First-principles data

| Crystal | Case | Functional | Remark | Result |
|---|---|---|---|---|
| gas-phase reaction Hf(N(CH3)2)3Cp + SiH3NHSiH3 → Hf(N(SiH3)2)(N(CH3)2)2Cp + HN(CH3)2 | second reactant: a molecular model of an imide bridge; surface modeled: silicon nitride | PBE0-D3(BJ)//ωB97X-D3(BJ) | not checked against measurements | reaction enthalpy at 298 K -38.9 kJ/mol |
| ligand redistribution Al(CH3)2Cl(g) + SiH2Cl2(g) → Al(CH3)Cl2(g) + SiH2ClCH3(g) | - | PBE0-D3(BJ)//ωB97X-D3(BJ) | not checked against measurements | reaction enthalpy at 298 K -69.2 kJ/mol |
| the gas-phase reaction Ir(hfac)(C2H4)2 + NH3 → Ir(NH2)(C2H4)2 + Hhfac | hfac: hexafluoroacetylacetonato | CCSD(T)//PBE0-D3(BJ) | not checked against measurements | reaction enthalpy at 298 K 184.1 kJ/mol |
| the gas-phase reaction Ta(NEt2)5 + H2S → Ta(NEt2)4(SH) + HNEt2 | - | PBE0-D3(BJ) | not checked against measurements | reaction enthalpy at 298 K -60.7 kJ/mol; reaction entropy at 298 K and 1 bar 55 J/(mol K) |
| gas-phase proton-transfer reaction MoO2F2 + HI → MoO2FI + HF | - | PW6B95-D3(BJ)//ωB97X-D3(BJ) | the same calculation in ωB97M-V missed its lab check on transition metals' reaction enthalpies | reaction enthalpy at 298 K -3.5 kJ/mol |
| gas-phase reaction P(OEt)3 → P(OH)(OEt)2 + C2H4 | - | CCSD(T)//PBE0-D3(BJ) | not checked against measurements | reaction enthalpy at 298 K 58.0 kJ/mol |
| ligand redistribution MoOCl3(g) + SiH2I2(g) → MoOCl2I(g) + SiH2ClI(g) | - | ωB97M-V//ωB97X-D3(BJ) | not checked against measurements | reaction enthalpy at 298 K -23.3 kJ/mol; Gibbs energy of reaction at 100 °C and 1 bar -24.0 kJ/mol; Gibbs energy of reaction at 200 °C and 1 bar -24.3 kJ/mol; Gibbs energy of reaction at 300 °C and 1 bar -24.6 kJ/mol; Gibbs energy of reaction at 400 °C and 1 bar -25.0 kJ/mol |
| gas-phase reaction TiCpCl3 → TiCl3 + Cp | - | rev-vdW-DF2//PBE0-D3(BJ) | not checked against measurements | reaction enthalpy at 298 K 331.6 kJ/mol |